First-principles data

the reaction Ru(cod)(CO)3(g) + 2 CH3OH(g) → Ru(s) + 4 C2H4(g) + 2 HCHO(g) + 3 CO(g), cod: 1,5-cyclooctadiene by optB88-vdW//rev-vdW-DF2 (remark: this method missed its lab check, putting depositions too far uphill) => ΔE_rxn (electronic) 5.85 eV, ΔG at 200 °C with each gas at 1 bar 0.59 eV, ΔG at 300 °C with each gas at 1 bar -0.37 eV, ΔG at 400 °C with each gas at 1 bar -1.32 eV
conversion of one MoF6(g) with 6 Zn(C2H5)2(g) to Mo(s), releasing 6 Zn(C2H5)F(g), 6 C2H4(g) and 3 H2(g) by rev-vdW-DF2 (remark: this method missed its lab check, putting depositions too far uphill) => ΔE_rxn (electronic) 3.68 eV, ΔG at 200 °C with each gas at 1 bar -2.54 eV, ΔG at 300 °C with each gas at 1 bar -3.65 eV, ΔG at 400 °C with each gas at 1 bar -4.75 eV